DFT results

According to r2SCAN, orthorhombic ZnCoS2 (zinc cobalt sulfide) (Pmc2_1, No. 26) has a largest atomic moment of 2.28 μB, a magnetisation of 0.00 T and a lead of parallel spins over the best other order of -108 meV per magnetic atom.
According to r2SCAN, AlB (R-3m) has a density of 2.98 g/cm³, a cohesive energy of 4.88 eV/atom and a states at Fermi level of 0.183 per eV per atom.
At the r2SCAN level, AlB2-type BaGa2 shows a net magnetic moment of 0.00 μB per atom.
According to r2SCAN, monoclinic Sr2EuMgSi2O8 (P2/c, No. 13) has a calculated band gap of 1.00 eV.
At the r²SCAN+rVV10 level, a (001)-oriented surface of monoclinic HgMo3Se6 (mercury molybdenum selenide) (C2/m, No. 12) shows an ionization potential of 5.23 eV.
At the r2SCAN level, tetragonal Ta3V3C (tantalum vanadium carbide) (I4_1/amd, No. 141) shows a volume of 14.4 Å³ per atom.
At the r2SCAN level, CaHf3C2N2 (R-3m) shows a net magnetic moment of 0.00 μB per atom.
At the r2SCAN level, rhombohedral Ru4SnGe3 (ruthenium tin germanide) (R3, No. 146) shows a density of 10.21 g/cm³, an energy above competing phases of 63 meV/atom and a cohesive energy of 5.18 eV/atom.